First-principles data

r2SCAN+rVV10 gives rhombohedral ordered HgTe₀.₇₅S₀.₂₅ (No. 160) an electric field gradient (EFG) Vzz at sulfur nuclei of -3.18 ×10²¹ V/m², an electric field gradient asymmetry η at the sulfur nucleus of 0.00, a S NQCC (absolute value) of 5.34 MHz and a highest-frequency S NQR line of 2.67 MHz.
r2SCAN+rVV10 predicts that monoclinic Y₆SnTe₅ (No. 12) has a ρλ along the worst axis of 21.2 ×10⁻¹⁶ Ω m².
r2SCAN with spin–orbit coupling predicts that hexagonal LiSr₂CuAs₂ (No. 187) has a valence-band spin-splitting energy of 0.00 meV and a conduction band spin-splitting energy of 0.00 meV.
DFT-r2SCAN predicts that the 119Sn Mössbauer spectrum of orthorhombic LaIrSn (No. 62) has a Sn isomer shift relative to CaSnO₃ or SnO₂ of 1.72 mm/s, a Sn Mössbauer ΔEQ of 0.72 mm/s, an electric field gradient (EFG) Vzz at tin nuclei of -7.86 ×10²¹ V/m² and an electric field gradient asymmetry η at the tin nucleus of 0.81.
DFT-r2SCAN gives hexagonal Ta₂Zn₃Al (No. 194) a bulk modulus K of 169 GPa.
DFT-r2SCAN gives Tl3Sc(BO3)2 (P-3m1) an energy spacing of the two uppermost valence bands of 0.27 eV.
DFT-HSE06 gives hexagonal Ca₃RhIn₃Sn₂ (No. 189) a theoretical electronic band gap of 0.0 eV.
DFT-r2SCAN gives tetragonal PdPtZn₂ (No. 123) an interband ε2 averaged over 800–2500 nm of 14.
DFT-HSE06 gives scheelite SrWO₄ (No. 88) a theoretical minimum vertical gap between the valence and conduction bands of 6.07 eV, a theoretical band-gap energy (incl. SOC) of 6.03 eV and a theoretical direct band gap with SOC of 6.03 eV.
DFT-r2SCAN gives TbB6 (Pm-3m) (remark: metallic, and in good metals electrons carry most of the heat) a B/G ratio of 1.98, a vl of 7.49 km/s, a transverse sound velocity of 4.11 km/s, a mean sound speed of 4.58 km/s, a characteristic Debye temperature Θ of 639 K and a minimum lattice thermal conductivity κ_min of 1.9 W/m·K. As measured, TbB6 (Pm-3m) has a Debye temperature of 690 K.
DFT-r2SCAN predicts that orthorhombic LaFe₂Al (No. 51) has a Bader volume averaged over La sites of 23.5 Å³, a Bader volume averaged over Fe sites of 16.2 Å³ and a Bader volume averaged over Al sites of 20.8 Å³.
r2SCAN+rVV10 predicts that monoclinic Rb₂TaBr₄Cl₂ (No. 12) has a Ta NQCC (absolute value) of 522 MHz, a highest-frequency Ta NQR line of 112 MHz, an electric field gradient (EFG) Vzz at bromine nuclei of 20.7 ×10²¹ V/m², an electric field gradient asymmetry η at the bromine nucleus of 0.29, a Br NQCC (absolute value) of 155 MHz and a highest-frequency Br NQR line of 78.4 MHz.
DFT-r2SCAN predicts that tetragonal Ti₂CoIr₉ (No. 123) has a C11 of 476 GPa, a C12 of 241 GPa, a C13 of 242 GPa, a C33 of 478 GPa, a C44 of 239 GPa and a C66 of 242 GPa.
DFT-HSE06 predicts that monoclinic Sr₂Hf₃S₈ (No. 12) has a theoretical minimum vertical gap between the valence and conduction bands of 2.69 eV, a theoretical band-gap energy (incl. SOC) of 2.57 eV and a theoretical direct band gap with SOC of 2.65 eV.
DFT-r2SCAN predicts that orthorhombic Sc₆IrPt₅ (No. 65) has an unscreened free-carrier plasma energy ħω_p of 6.64 eV, a lowest plasmon energy ħω_pl of 12.02 eV, a localised surface plasmon Q factor (−ε1/ε2) for 633 nm light of 0.98, a solar absorptivity of the opaque material of 34 %, a T_vis of a 10 nm film of 56 % and a width of the photon-energy range with hyperbolic dispersion of 0.00 eV.
DFT-r2SCAN predicts that monoclinic Ti₈InBi₂ (No. 12) has a N(EF) including spin-orbit coupling of 0.52 per eV per atom.
r2SCAN+rVV10 gives monoclinic K₂SnCl₆ a C46 of 1.7 GPa.
DFT-r2SCAN predicts that tetragonal ordered NbGe₀.₅Si₀.₅Sb (No. 115) has a R(450 nm) of 55 %, a R(550 nm) of 49 %, a R(633 nm) of 48 % and a R(650 nm) of 48 %.
r2SCAN+U gives monoclinic NaLi₃CrSbO₆ (No. 5) a m*h,b of 5.0 m_0, a hole effective mass at 19° from the a axis of 14 m_0 and a valence-band hole effective mass at an angle of 19° to the reciprocal axis c* of 19 m_0.
DFT-r2SCAN gives monoclinic BaTe₄O₉ (No. 15) a C11 of 49.9 GPa, a C12 of 20.1 GPa, a C13 of 11.0 GPa, a C22 of 55.9 GPa, a C23 of 16.0 GPa and a C33 of 122 GPa.
DFT-r2SCAN predicts that hexagonal YbC₆ (No. 194) has an imaginary part of the interband dielectric function at 0.5 eV of 37, an imaginary part of the interband dielectric function at 0.75 eV of 13, an imaginary part of the interband dielectric function at 1 eV of 15, an imaginary part of the interband dielectric function at 1.25 eV of 20, an imaginary part of the interband dielectric function at 1.5 eV of 12 and an imaginary part of the interband dielectric function at 2 eV of 4.1.
DFT-r2SCAN gives orthorhombic LaIrPtIn₅ (No. 44) (remark: metallic, and in good metals electrons carry most of the heat) a B/G ratio of 2.48, a vl of 3.73 km/s, a transverse sound velocity of 1.91 km/s, a mean sound speed of 2.14 km/s, a characteristic Debye temperature Θ of 225 K and a minimum lattice thermal conductivity κ_min of 0.52 W/m·K.
r2SCAN with spin–orbit coupling predicts that orthorhombic La₂SiO₄Te (No. 57) has a valence-band spin-splitting energy of 0.00 meV, a spin-splitting coefficient αVB of 0.00 eV Å, a conduction band spin-splitting energy of 0.00 meV and a k-linear conduction-band spin-splitting coefficient of 0.00 eV Å.
r2SCAN+rVV10 gives triclinic C₁₄H₁₀Cl₂N₂O (No. 2) a n(C 2p) per atom summed over filled states of 2.7, a normalized first moment of the occupied C 2p projected density of states about the VBM of -4.73 eV, a n(H 1s) per atom summed over filled states of 0.6, a normalized first moment of the occupied H 1s projected density of states about the VBM of -5.89 eV, a n(O 2p) per atom summed over filled states of 4.7 and a normalized first moment of the occupied O 2p projected density of states about the VBM of -2.99 eV.
DFT-HSE06 gives monoclinic Sm₂(CN₂)₃ (No. 12) (remark: 4f levels left out) a theoretical electronic band gap of 3.6 eV.
DFT-r2SCAN gives NaAg(NO2)2 (Fdd2) a mean Bader charge on sodium atoms of 0.90 e, a mean Bader charge on silver atoms of 0.70 e, a mean Bader charge on nitrogen atoms of 0.48 e and a mean Bader charge on oxygen atoms of -0.64 e.
r2SCAN+U+rVV10 gives TiIBr2 (Amm2) an a-axis electron effective mass of 3.3 m_0, a conduction-band effective mass along c of 12 m_0 and an electron effective mass along b of 28 m_0.
r2SCAN+rVV10 shifted to the HSE06 gap gives monoclinic LiCaBr₃ (No. 11) a RI at 589 nm (vibration direction 13° from a) of 1.75, a refractive index at 589 nm at 17° to the c axis of 1.77 and a refractive index n along [010] at λ = 589 nm of 1.78.
DFT-r2SCAN predicts that monoclinic Nb₂VW₂Mo₄ (No. 12) has an unscreened free-carrier plasma energy ħω_p of 7.02 eV, a minimum unscreened ħω_p over polarizations of 6.71 eV, a lowest plasmon energy ħω_pl of 11.02 eV, a localised surface plasmon Q factor (−ε1/ε2) for 633 nm light of 0.12, a solar absorptivity of the opaque material of 33 % and a T_vis of a 10 nm film of 16 %.
r2SCAN+rVV10 predicts that cubic Sn₄BiSb₃ (No. 221) has a plasma energy of 8.58 eV, an RMS Fermi velocity of 13.9 ×10⁵ m/s and a product of electrical resistivity ρ and carrier mean free path λ of 9.89 ×10⁻¹⁶ Ω m².
r2SCAN+U shifted to the HSE06 gap predicts that monoclinic Na₃UO₄ (No. 13) has an E_onset (direct absorption, α = 1/μm) of 4.83 eV, a theoretical absorption onset relative to the band gap of 1.13 eV, an E_onset (direct absorption, α = 10/μm) of 5.54 eV, an α_dir(589 nm) of 0.00 per μm and an ideal PCE at 0.5 μm absorber thickness (direct transitions only) of 0.1 %.
DFT-r2SCAN gives monoclinic BaCaCuS₃ (No. 12) a n(Ba 5p) per atom summed over filled states of 6.0, a Ba 5p-band center vs. EF (occupied states) of -12.23 eV, a n(Cu 3d) per atom summed over filled states of 9.6, a Cu 3d-band center vs. EF (occupied states) of -2.43 eV, a n(S 3p) per atom summed over filled states of 5.2 and a S 3p-band center vs. EF (occupied states) of -2.05 eV.